Calculated properties

r²SCAN predicts that orthorhombic ScZr2Ru (Imm2) has a reflectance (450 nm) of 51 %, a reflectance (550 nm) of 55 %, a reflectance (633 nm) of 56 % and a reflectance (650 nm) of 56 %.
r²SCAN gives tetragonal TaVRh2 (P4/mmm) (remark: With all its spins parallel, the crystal lies 13 meV per spin above this order in r2SCAN, which is far more than in the model. So its spins don't follow the model, and none of these values can be relied on) a Curie Weiss temperature of 254 K.
r²SCAN predicts that cubic Rb3BiO3 (P2_13) has a gap slope with pressure of 102 meV/GPa, a theoretical gap slope with log volume of -1.98 eV, a theoretical least direct gap slope with log volume of -2.03 eV and a hydrostatic bulk modulus of 19.5 GPa.
r2SCAN+rVV10 predicts that C15H17Br2FeN2O3 (P-1) has a net moment of 0.00 μB per atom.
r2SCAN+U predicts that monoclinic Bi2FeTiO6 (Pm) has a Neel temperature of 6.4 K, a mean field temperature of 12 K, a Curie Weiss temperature of -10 K, a magnon bandwidth of 1.6 meV, a fastest magnon speed of 1.0 km/s and a slowest magnon speed of 0.28 km/s.
r²SCAN gives Sr4PtAu (P4/mmm) an elastic constant (C11) of 43.3 GPa, an elastic constant (C12) of 37.6 GPa, an elastic constant (C13) of 12.9 GPa, an elastic constant (C33) of 65.6 GPa, an elastic constant (C44) of 2.7 GPa and an elastic constant (C66) of 28.1 GPa.
r2SCAN+U gives monoclinic Pb2InNpCl8 (P2/m) a sizes of spin moments (with spin-orbit coupling, Np) of 3.57 μB and a net spin moment (with spin-orbit coupling) of 3.88 μB per formula unit.
r2SCAN+U+rVV10 gives rhombohedral Tl6CoCl8 (R-3m) a magnetisation of 0.071 T.
r²SCAN predicts that hexagonal ZrAuGa (P-6m2) has a mean interband ε2 from 800 to 2500 nm of 19.
r²SCAN predicts that tetragonal CoAuAl2 (P4/mmm) has a bulk modulus of 161 GPa.
r2SCAN+U predicts that La4Co3FeO12 (P-1) has an other spins edge below the valence band top of 0.25 eV and an other spins edge above the conduction band bottom of 0.88 eV.
r²SCAN gives MnNi3Ga2 (P-3m1) an energy of formation of -0.37 eV per atom.
r²SCAN predicts that Zr2Ta3Ir (P63/mmc) has a volume of 19.3 Å³ per atom.
r²SCAN gives Fr2(NH3)H2 (Cm) a hole mass (at 6° from [101]) of 0.67 m_e, a hole mass (at 24° from c) of 1.8 m_e and a hole mass (along b) of 2.7 m_e.
r²SCAN gives orthorhombic Mn5Co6Sb (Immm) a magnetisation of 1.77 T and a spin polarisation at Fermi level of 100 %.
r2SCAN+rVV10 predicts that rhombohedral Rb2SmInI6 (R3) (remark: 4f levels left out) has an energy above hull of 61 meV/atom and a density of 4.23 g/cm³.
r²SCAN predicts that BaCa8 (I4/mmm) has a bulk modulus of 16 GPa.
r²SCAN gives tetragonal Nb3Mo4 (I4/mmm) an energy of formation of -0.13 eV per atom.
r²SCAN predicts that monoclinic MgAl2TeS6 (C2/c) has a mean Bader basin volume (Mg) of 5.8 Å³, a mean Bader basin volume (Al) of 5.3 Å³, a mean Bader basin volume (Te) of 21.2 Å³ and a mean Bader basin volume (S) of 29.8 Å³.
r²SCAN gives monoclinic Sc3Au4Si2 (C2/m) an electrons per atom (filled shells, Sc 3d) of 1.9, a band centre from the Fermi level (filled shells, Sc 3d) of -2.54 eV, an electrons per atom (filled shells, Au 5d) of 9.6, a band centre from the Fermi level (filled shells, Au 5d) of -5.52 eV, an electrons per atom (filled shells, Si 3p) of 3.4 and a band centre from the Fermi level (filled shells, Si 3p) of -3.70 eV.
r²SCAN gives hexagonal CaNi6Si4 (P-6m2) a reflectance (450 nm) of 45 %, a reflectance (550 nm) of 52 %, a reflectance (633 nm) of 50 % and a reflectance (650 nm) of 50 %.
r2SCAN+rVV10 predicts that orthorhombic YSn2Se4 (Cmcm) has a resistivity times mean free path along worst axis of 38.4 ×10⁻¹⁶ Ω m².
r²SCAN predicts that triclinic MgAgAl3 (P-1) has an absorption of a small sphere in water (400 to 700 nm) of 6.3 μm²/μm³ and an absorption of a small sphere in water (700 to 1350 nm) of 1.8 μm²/μm³.
r2SCAN+rVV10 predicts that triclinic C13H14Cl2SiZr (P-1) has a mean Bader basin volume (Zr) of 12.3 Å³, a mean Bader basin volume (Si) of 5.0 Å³, a mean Bader basin volume (C) of 11.6 Å³, a mean Bader basin volume (H) of 6.6 Å³ and a mean Bader basin volume (Cl) of 33.4 Å³.